Simulation summary

| crystal | space group | method | remark | mixing energy relative to ScIr and ScRu in the Pm-3m structure [meV atom⁻¹] |
|---|---|---|---|---|
| Sc2RuIr | P4/mmm | revTPSS | doubtful: it includes the strain energy of another functional's geometry | -41.65 |